{"formula": "Fe₃CoNi₂", "sg": "P4/mmm", "case": "substitutional zinc impurity at the nickel site (Zn_Ni), 25% Zn substitution", "xc": "DFT-PBEsol", "DOS near EF (about ±0.4 eV) [states/eV per atom]": 1.073, "spin polarisation of the electronic states near the Fermi level [%]": -27.78, "net spin magnetisation per cell [Bohr magnetons]": 19.04, "largest single-site spin moment (m_max) [Bohr magnetons]": 2.485}
{"formula": "ordered In₀.₅Ga₀.₅Se", "sg": "P4/mmm", "case": "substitutional arsenic impurity at the selenium site (As_Se) (next to 2 Ga and 4 In), 1 out of 16", "xc": "DFT (r2SCAN)", "DOS near EF (about ±0.4 eV) [states/eV per atom]": 0.346}
{"formula": "Si₆C₅Ge", "sg": "Pmm2", "case": "neutral carbon-site vacancy (V_C) (site 1 of 3), cell size N_atoms = 48", "xc": "r2SCAN+rVV10", "DOS near EF (about ±0.4 eV) [states/eV per atom]": 0.081}
{"formula": "Ag₆AsPO₈", "sg": "P23", "xc": "DFT-PBEsol", "remark": "doubtful", "DOS near EF (about ±0.4 eV) [states/eV per atom]": 0.073}
{"formula": "NbMoSe₂S₂", "sg": "P-6m2", "xc": "DFT (LDA)", "DOS near EF (about ±0.4 eV) [states/eV per atom]": 0.399}
{"formula": "Ni2CuAl3", "sg": "Cmmm", "case": "neutral Cu vacancy, 24-atom cell", "xc": "DFT-PBE", "DOS near EF (about ±0.4 eV) [states/eV per atom]": 0.322}
{"formula": "ZrTa₂C₃", "sg": "C2/m", "case": "substitutional scandium impurity at the zirconium site (Sc_Zr), 25% Sc substitution", "xc": "DFT-PBE", "DOS near EF (about ±0.4 eV) [states/eV per atom]": 0.270}
{"formula": "ordered Ga₀.₅In₀.₅P", "sg": "C2/m", "case": "substitutional arsenic impurity at the phosphorus site (As_P), 1 out of 18", "xc": "DFT-PBE", "DOS near EF (about ±0.4 eV) [states/eV per atom]": 0.466}